Formula, Symmetry, System, Theory, Vacuum work function [eV]
(10-11) IrRh4 surface, R-3m, d_slab = 9.3 Å, N12, 4.63
(110) PdNiSb surface, F-43m, d_slab = 6.2 Å, hybrid DFT (HSE06), 4.71